Computed values

Crystal	Space group	Case	Theory	Result
lead monoxide	Imm2, orthorhombic	-0.8% biaxial strain in the (001) plane	r2SCAN	distance from lead to the furthest atom in its first coordination sphere 2.631 angstrom; strain along the (001) plane normal 1.245 %
Sn3PbSi2	Imm2, orthorhombic	+2.4% biaxial strain in the (100) plane	r2SCAN	distance from lead to the furthest atom in its first coordination sphere 2.891 angstrom; strain along the (100) plane normal -1.448 %
CaZrPbO5	P-1, triclinic	-1.2% uniaxial strain along [100]	r2SCAN	distance from lead to the furthest atom in its first coordination sphere 2.365 angstrom; average lateral strain 0.409 %
HPbSeCl	C2/m	+3% biaxial strain in the (001) plane	r2SCAN+rVV10	distance from lead to the furthest atom in its first coordination sphere 2.923 angstrom; strain along the (001) plane normal -4.344 %